Calculated properties

AlGaCu2O4 (P2/m, #10); GW (G0W0@PBE); theoretical direct gap Eg,dir 2.467 eV